Computed values

compound & system & method & remark & result \\
\hline
an adlayer of atomic C on Mo/Si-terminated tetragonal MoSi2(110) & 1.25 nm² cell & optB88-vdW//rev-vdW-DF2 & not checked against measurements; the surface itself rearranges; lies above a mixture of thinner and denser layers in rev-vdW-DF2 & mean formation energy per adsorbate (5.6 per nm², against CH4(g) and H2(g)) 2.16 eV \\
CH$_3$O(ads) on Mo(321) & supercell area of 1.11 nm² & optB88-vdW//rev-vdW-DF2 & - & mean formation energy per adsorbate (11.7 per nm², against CH4(g), H2O(g) and H2(g)) -0.07 eV \\
adlayer of TiCp on Si-terminated C54-TiSi2(111) & supercell area of 1.36 nm² & optB88-vdW//rev-vdW-DF2 & not checked against measurements & mean formation energy per adsorbate (0.7 per nm², against Ti(s), CH4(g) and H2(g)) 3.07 eV; mean formation energy per adsorbate (1.5 per nm², against Ti(s), CH4(g) and H2(g)) 3.05 eV; mean formation energy per adsorbate (2.2 per nm², against Ti(s), CH4(g) and H2(g)) 3.12 eV; mean formation energy per adsorbate (2.9 per nm², against Ti(s), CH4(g) and H2(g)) 3.14 eV; mean formation energy per adsorbate (4.4 per nm², against Ti(s), CH4(g) and H2(g)) 4.07 eV \\
SiH(ads) on Rh(211) & supercell area of 1.07 nm² & optB88-vdW//rev-vdW-DF2 & - & mean formation energy per adsorbate (0.9 per nm², against SiH4(g) and H2(g)) -2.48 eV; mean formation energy per adsorbate (3.7 per nm², against SiH4(g) and H2(g)) -2.38 eV; mean formation energy per adsorbate (5.6 per nm², against SiH4(g) and H2(g)) -2.17 eV; mean formation energy per adsorbate (7.5 per nm², against SiH4(g) and H2(g)) -2.01 eV; mean formation energy per adsorbate (9.4 per nm², against SiH4(g) and H2(g)) -1.91 eV; mean formation energy per adsorbate (11.2 per nm², against SiH4(g) and H2(g)) -1.78 eV \\
CH$_3$C(ads) on Ir(111) & supercell area of 1.03 nm² & optB88-vdW//rev-vdW-DF2 & - & mean formation energy per adsorbate (7.8 per nm², against CH4(g) and H2(g)) 0.98 eV; mean formation energy per adsorbate (9.7 per nm², against CH4(g) and H2(g)) 1.33 eV \\
an adlayer of atomic P on Ru(0001) & 1.02 nm² cell & r2SCAN+rVV10//rev-vdW-DF2 & at best metastable in rev-vdW-DF2; a forced packing, past saturation & mean formation energy per adsorbate (16.7 per nm², against PH3(g) and H2(g)) -1.07 eV; mean formation energy per adsorbate (17.7 per nm², against PH3(g) and H2(g)) -0.93 eV \\
CH$_3$CH(CH$_3$)O adsorbed on Si/Ti-terminated Ti$_5$Si$_3$(0001) & supercell area of 1.44 nm² & RPBE//rev-vdW-DF2 & not checked against measurements; its magnetic state may differ from rev-vdW-DF2's; the program warned about an electronic state & mean formation energy per adsorbate (5.6 per nm², against CH4(g), H2O(g) and H2(g)) 2.26 eV \\
adsorbed acac layer on Al/Co-terminated CoAl(110) & 0.91 nm² cell, acac: acetylacetonate & r2SCAN+rVV10//rev-vdW-DF2 & not checked against measurements; the surface itself rearranges; the slab's lower magnetic state isn't used & mean formation energy per adsorbate (3.3 per nm², against CH4(g), H2O(g) and H2(g)) 4.28 eV \\
ethylcyclopentadienyl on the Ni(111) surface & supercell area of 1.32 nm² & rev-vdW-DF2 & not checked against measurements; a forced packing, past saturation & mean formation energy per adsorbate (3.8 per nm², against CH4(g) and H2(g)) 6.16 eV \\
an adlayer of CHC on Si-terminated TaSi2(10-12) & 1.53 nm² cell & r2SCAN+rVV10//rev-vdW-DF2 & not checked against measurements & mean formation energy per adsorbate (0.7 per nm², against CH4(g) and H2(g)) 2.39 eV; mean formation energy per adsorbate (2.6 per nm², against CH4(g) and H2(g)) 2.55 eV; mean formation energy per adsorbate (3.9 per nm², against CH4(g) and H2(g)) 2.57 eV; mean formation energy per adsorbate (4.6 per nm², against CH4(g) and H2(g)) 2.74 eV \\
atomic P adlayer on Al-terminated θ-CuAl$_2$(001) & supercell area of 1.46 nm² & rev-vdW-DF2 & not checked against measurements; lies above a mixture of thinner and denser layers in rev-vdW-DF2 & mean formation energy per adsorbate (2.7 per nm², against PH3(g) and H2(g)) -1.46 eV \\
overlayer of CH on Si-terminated NiSi$_2$(111) & supercell area of 1.15 nm² & optB88-vdW//rev-vdW-DF2 & not checked against measurements; the surface itself rearranges & mean formation energy per adsorbate (5.2 per nm², against CH4(g) and H2(g)) 1.55 eV; mean formation energy per adsorbate (9.5 per nm², against CH4(g) and H2(g)) 1.59 eV; mean formation energy per adsorbate (10.4 per nm², against CH4(g) and H2(g)) 1.69 eV \\
atomic Cl adlayer on Pt(111) & supercell area of 1.29 nm² & RPBE//rev-vdW-DF2 & the surface itself rearranges; lies above a mixture of thinner and denser layers in rev-vdW-DF2 & mean formation energy per adsorbate (12.4 per nm², against Cl2(g)) -0.07 eV \\
adlayer of ScCp on Sc/Si-terminated ScSi(010) (axes c < a < b) & supercell area of 1.6 nm² & r2SCAN+rVV10//rev-vdW-DF2 & not checked against measurements; lies above a mixture of thinner and denser layers in rev-vdW-DF2; may be too high, as it was run without spin & mean formation energy per adsorbate (1.3 per nm², against Sc(s), CH4(g) and H2(g)) 4.70 eV \\